compound & symmetry & functional & remark & RPA energy of formation ΔE$_{f}$ [eV/atom] \\
\hline
ScZr3O & Pm-3m & the RPA on formation and cohesion (on r²SCAN's orbitals) & from hcp Zr & -1.14 \\